VSn3S7Te (P3m1) was studied in DFT-LDA, where its DOS near E_F (about ±0.4 eV) equals 0.253 states/eV per atom, its spin polarization P close to the Fermi level equals 66.50 % and its max. atomic spin moment m_s equals 1.330 μB. Sc2MgSe (R-3m) was studied in r2SCAN meta-GGA, where its DOS near E_F (about ±0.2 eV) equals 0.732 states/eV per atom, its ⟨v_F⟩ equals 3.238 10⁵ m/s, its direction-averaged ω_p equals 3.314 eV, its ω_p (basal plane) equals 3.232 eV, its unscreened plasma frequency along c equals 3.473 eV and its ρ × λ (directional average) equals 16.59 10⁻¹⁶ Ω m². Within AM05, Cd5Rb (P6/mmm) (lattice parameters set to RbAu5 values) is found to have a DOS near E_F (about ±0.2 eV) of 0.442 states/eV per atom. BaSiF (R-3m) was studied in SevenNet-l3i5 (machine-learned potential), where its lowest zone-centre optic mode frequency (negative when imaginary) equals 51.30 1/cm.